According to MACE-MPA-0 (machine-learned potential), monoclinic BaSrTiSeS3 (P21) has a bulk modulus K of 29 GPa.
According to DFT-PBEsol, monoclinic Mg3VO4 (P2/c) has a bulk modulus K of 167 GPa.